Computed values

PBEsol on HSE06 geometries predicts that the B-P pair (BC–PSi) in 4H-silicon carbide (4H polytype, charge +1, spin 1/2, on the quasi-cubic site of C and the quasi-cubic site of Si, about C1 symmetry, nucleus: Si with 3 C at 1.87 to 1.91 Å and 1 B at 2.00 Å, 2.0 Å from the atom with the most spin) (remark: the isotropic part lacks core polarization) has a Fermi-contact hyperfine coupling a for silicon-29 of -4.26 MHz and an anisotropic ²⁹Si hyperfine constant b (A∥ = a + 2b) of -8.40 MHz.